YAl3O6 (yttrium aluminum oxide) in C2/c; r2SCAN; average second-order on-site IFC of Y atoms: 232 N/m; average second-order on-site IFC of Al atoms: 411 N/m; average second-order on-site IFC of O atoms: 278 N/m
Cu2SnF8 (copper tin fluoride) in C2/m; r2SCAN; per-axis rms displacement of Cu atoms from equilibrium at 298 K: 0.102 angstrom; per-axis rms displacement of Sn atoms from equilibrium at 298 K: 0.093 angstrom; per-axis rms displacement of F atoms from equilibrium at 298 K: 0.132 angstrom
ordered ZrSe0.5S1.5 in C2/m; r2SCAN+rVV10; zirconium phonon band centre: 152 cm-1; selenium phonon band centre: 150 cm-1; sulfur phonon band centre: 249 cm-1
Ga2TeSeS in Cc, at 600 K; r2SCAN+rVV10; phonon thermal conductivity in the a direction inside one 100 nm grain: 1.4 W/mK; grain-interior phonon thermal conductivity parallel to b at 100 nm grain size: 1.2 W/mK; c-axis lattice thermal conductivity of a single 100 nm grain: 1.9 W/mK
Ta-Fe-Pd-Sn compound Ta2FePdSn2 in I-42d; r2SCAN (remark: signs depend on the cell's orientation); piezoelectric modulus e14: 1.07 C/m²; piezoelectric modulus e36: 1.39 C/m²
triclinic CaGe2O5; r2SCAN; percentage change in lattice constant a for a volume change of 1%: 0.52; per cent change in b-axis length for a unit-cell volume change of 1 per cent: 0.12; percent change in lattice parameter c per 1% change in volume: 0.36
CuOP2Y2 in C2/m; r2SCAN; per-axis rms displacement of Y atoms from equilibrium at 298 K: 0.076 angstrom; per-axis rms displacement of Cu atoms from equilibrium at 298 K: 0.105 angstrom; per-axis rms displacement of P atoms from equilibrium at 298 K: 0.080 angstrom; per-axis rms displacement of O atoms from equilibrium at 298 K: 0.081 angstrom
MnPdAs (manganese palladium arsenide) in P-62m; PBEsol; current-weighted MFP at 300 K: 3.4 nm; net majority-spin polarisation of the electric current: 61 %
B4BiGa3O12 in R32; r2SCAN (remark: signs depend on the cell's orientation); r11^el: -1.00 pm/V; r41^el: 0.00 pm/V
D022 Al3Ta in I4/mmm, electron carriers; HSE06 with spin–orbit coupling; thermopower S with 1e+18 carriers/cm³ at 900 K: 0 μV K⁻¹; thermopower S with 1e+19 carriers/cm³ at 900 K: -1 μV K⁻¹; thermopower S with 1e+20 carriers/cm³ at 900 K: -5 μV K⁻¹; thermopower S with 1e+21 carriers/cm³ at 900 K: -37 μV K⁻¹
CuZrTiO5 (copper zirconium titanium oxide) in P212121; r2SCAN; isochoric specific heat capacity (298 K): 0.533 kJ/(kg K)
nordenskiöldine (B2CaO6Sn); r2SCAN; dominant Raman mode frequency: 445 cm-1; area percentage of the strongest Raman peak: 67; Raman scattering efficiency of the most intense mode: 110 ×10⁻⁹ per cm per sr; sum of the scattering efficiencies of all Raman lines: 170 ×10⁻⁹ per cm per sr; Tr(ε∞)/3: 3.09
Cu2ZnSnS4 (copper zinc tin sulfide) in P-42c, valence-band holes; r2SCAN with spin–orbit coupling (remark: The undoped crystal's own electrons and holes change the coefficient by 10 μV/K or more up to 10¹⁸ per cm³ at 600 K and up to 10¹⁹ at 900 K, and the second set's often at heavier doping and lower temperature too. Those values, of which some even have their sign reversed, hang on the gap, and on giving electrons and holes the same relaxation time. r2SCAN usually makes a gap too narrow. HSE06 gives these bands a gap of 1.28 eV); maximum power factor divided by relaxation time at 300 K: 16 ×10¹⁰ W/(m K² s); maximum power factor divided by relaxation time at 600 K: 38 ×10¹⁰ W/(m K² s); maximum power factor divided by relaxation time at 900 K: 54 ×10¹⁰ W/(m K² s)
chalcopyrite CdSb2Si; r2SCAN+rVV10; average second-order on-site IFC of Cd atoms: 84 N/m; average second-order on-site IFC of Si atoms: 162 N/m; average second-order on-site IFC of Sb atoms: 142 N/m
ScAlSe3 (scandium aluminum selenide) in Ama2; r2SCAN+rVV10; nearest-neighbour bond length d(Al–Se): 2.35 angstrom; nearest-neighbour bond length d(Sc–Se): 2.65 angstrom
ordered Mg0.5Zn0.5Se0.5S0.5 in P3m1; r2SCAN (remark: signs depend on the cell's orientation); piezoelectric modulus e15: 0.14 C/m²; piezoelectric modulus e22: 0.10 C/m²; piezoelectric modulus e31: 0.19 C/m²; piezoelectric modulus e33: -0.36 C/m²